{"formula": "AlPdLi2(1 0 0) surface", "sg": "P4_2/mmc, tetragonal", "xc": "r2SCAN", "work function φ [eV]": 2.77}
{"formula": "Ca3IrC4", "sg": "C2/m", "case": "(111) surface", "xc": "r²SCAN+rVV10", "work function φ [eV]": 2.87}
{"formula": "BeTiGe(11-24) surface", "sg": "P6_3/mmc, hexagonal", "xc": "r2SCAN", "work function φ [eV]": 4.42}
{"formula": "Zr3B4C(01-18) surface", "sg": "R-3m, rhombohedral", "xc": "r2SCAN", "work function φ [eV]": 3.92}
{"formula": "Y3C2(3 0 -1) surface", "sg": "C2/m, monoclinic", "xc": "r2SCAN", "work function φ [eV]": 3.09}
{"formula": "GaZn2Rh(0 1 1) surface", "sg": "Cmme, orthorhombic", "xc": "r²SCAN+rVV10", "work function φ [eV]": 4.72}
{"formula": "NiFe2Mn(1 1 1) surface", "sg": "P4/mmm, tetragonal", "xc": "r2SCAN", "work function φ [eV]": 4.62}
{"formula": "GaNb3Si5(2 0 1) surface", "sg": "C2, monoclinic", "xc": "r2SCAN", "work function φ [eV]": 4.30}
{"formula": "NbSnS2(0001) surface", "sg": "R-3m, rhombohedral", "xc": "r²SCAN+rVV10", "work function φ [eV]": 6.11}
{"formula": "Ga2Fe5Si(1 1 2) surface", "sg": "I4/mmm, tetragonal", "xc": "r2SCAN", "work function φ [eV]": 4.29}
{"formula": "FePd2Au2", "sg": "I4/mmm", "case": "(001) surface", "xc": "r2SCAN", "work function φ [eV]": 5.04}
{"formula": "PtBa(10-10) surface", "sg": "P6_3/mmc, hexagonal", "xc": "r²SCAN+rVV10", "work function φ [eV]": 1.98}
{"formula": "RhSr(0 1 0) surface", "sg": "Cmcm, orthorhombic", "xc": "r2SCAN", "work function φ [eV]": 2.41}
{"formula": "Sc5O2N3(1 0 -3) surface", "sg": "C2/m, monoclinic", "xc": "r2SCAN", "work function φ [eV]": 1.50}
{"formula": "Ac2B15", "sg": "R-3m", "case": "(20-25) surface", "xc": "r2SCAN", "work function φ [eV]": 4.08}
{"formula": "Zn12As7Te2(5 1 1) surface", "sg": "C2/m, monoclinic", "xc": "PBEsol", "work function φ [eV]": 5.15}
{"formula": "Zr37N38(10-11) surface", "sg": "R-3, rhombohedral", "xc": "r2SCAN", "work function φ [eV]": 3.11}
{"formula": "AlRu6Ti3Si2(3 3 -1) surface", "sg": "C2/m, monoclinic", "xc": "r2SCAN", "work function φ [eV]": 4.44}
{"formula": "Cd2Ti3B4(0001) surface", "sg": "P-3m1, trigonal", "xc": "PBEsol", "work function φ [eV]": 4.55}
{"formula": "TiW2B4", "sg": "Pmma", "case": "(112) surface", "xc": "r2SCAN", "work function φ [eV]": 4.63}
{"formula": "Cr3Si-type NiV3(2 1 0) surface", "xc": "r2SCAN", "work function φ [eV]": 4.24}
{"formula": "AlZrHf2N(1 3 0) surface", "sg": "Cmcm, orthorhombic", "xc": "r2SCAN", "work function φ [eV]": 3.86}
{"formula": "TaSc2S6(10-12) surface", "sg": "P-31m, trigonal", "xc": "r²SCAN+D4", "work function φ [eV]": 6.11}
{"formula": "CsCl-type RhIn", "sg": "Pm-3m", "case": "(210) surface", "xc": "PBEsol", "work function φ [eV]": 4.40}